DFT results

1T-HfS$_2$ (+1.5% uniaxial strain along [11-20]) was studied in HSE06+D3(BJ), where its calculated smallest direct gap equals 2.737 eV.
Al2PSb (Pmc21) (at 6 GPa) was studied in PET-MAD-S 1.6 (machine-learned potential), where its mean lattice thermal conductivity at 300 K equals 26.96 W/(m K) and its mean lattice thermal conductivity at 300 K with a single isotope of each element equals 27.37 W/(m K).
ZrIrCuZn (#119) was studied in r2SCAN, where its volume equals 15 Å³/atom.
Within PBEsol, BaZnGe (P63/mmc) is found to have a density of states within about 0.2 eV of the Fermi level of 0.293 states/eV per atom, a Drude plasma energy (mean over directions) of 2.102 eV, a Drude plasma energy (in the basal plane) of 2.409 eV, a Drude plasma energy (along c) of 1.285 eV, a resistivity times mean free path, ρλ (mean over directions) of 51.21 10⁻¹⁶ Ω m² and a resistivity times mean free path, ρλ (in the basal plane) of 40.85 10⁻¹⁶ Ω m².